DFT results

At the r2SCAN+D3(BJ) level, Sn4SeS3Te4 (Cm) (+3.6% shear strain between [010] and [100]) shows a mean distance to the nearest neighbour of 2.719 Å, a shortest distance from S to its first shell of neighbours of 2.613 Å and a longest distance from S to its first shell of neighbours of 2.665 Å.
At the rVV10 level, urea phase IV (CH4N2O) (at 1 GPa) shows a hole mass (harmonic mean over directions) of 3.742 m_e.
According to r²SCAN, Sc2Sb2Se3Te3 (No. 6) (at 4 GPa) has a calculated band gap of 0.38 eV.
At the mBEEF level, Sr3NbFe2S9 (No. 164) shows a net magnetic moment of 0.56 μB/atom.